Calculated properties

crystal	space group	system	method	result
aqueous [Hg(NO3)2(H2O)4]	-	octahedral, singlet, ligand bound by 2 O; ligand, in any protonation state: nitrate	ωB97M-V/SMD//B3LYP-D4 with 12 explicit outer waters	total outer-water charge (IAO) 0.28 e
α-Al2O3	R-3c	Pt on Al's site, net spin 1 μB at charge 0 and 2 μB at charge -1	DD-r2SCAN	acceptor ionization energy (−/0) 5.54 eV; E_CBM - E(−/0) 4.61 eV